Simulation summary

| Formula | Theory | Remark | log10 of the forward rate constant in s⁻¹ at 200 °C | log10 of the forward rate constant in s⁻¹ at 300 °C | log10 of the forward rate constant in s⁻¹ at 400 °C | log10 of the backward rate constant in site⁻¹ s⁻¹ at 300 °C and unit coverages | log₁₀ of the surface reaction probability per collision from the gas phase at 300 °C |
|---|---|---|---|---|---|---|---|
| surface reaction CH2CO_ads → CHCO_ads + H_ads on single-crystal Mo(110) | harmonic transition-state theory on r²SCAN+rVV10//rev-vdW-DF2 | the same calculation in rev-vdW-DF2 missed its lab check on barriers | 8.5 | 9.3 | 9.9 | 2.4 | 0.0 |
| surface reaction N2O_ads → N2_ads + O_ads on single-crystal Rh(111) | harmonic transition-state theory on rev-vdW-DF2 | this method missed its lab check on barriers | 11.7 | 12.1 | 12.3 | -10.7 | -0.1 |